zinc-blende GaAs in F-43m, N on As's site next to S on As's site, charge 0, spin 1/2, about Cs symmetry, nucleus: As with 4 Ga at 2.44 to 2.55 Å, 2.55 Å from the atom with the most spin, mean of 2 alike by r²SCAN on HSE06 geometries (remark: this charge is never the stable one; probably depends on the cell's size; the isotropic part lacks core polarization; in a test radical the isotropic part was over 25% off the all-electron value) -> isotropic hyperfine coupling to arsenic-75 152 MHz, b(⁷⁵As) (anisotropic hf term, A∥ = a + 2b) 13.3 MHz